(101) surface of α-cristobalite SiO2 with 4.9 Q³ silanols per nm², reaction O-WF5* + H2S → O-WF4(SH)* + HF (co-reactant's ligand exchange; following O-H* + WF6 → O-WF5* + HF; the grafted W is bonded to one O of the surface), 1.63 nm² supercell by r2SCAN+rVV10 => pre-reaction HOMO level of the slab relative to E_vac -8.51 eV, lowest unoccupied eigenvalue of the slab prior to the step (E_vac = 0) -5.16 eV, transition-state shift in the cell's outward dipole with respect to the surface before the reaction step -0.42 e Å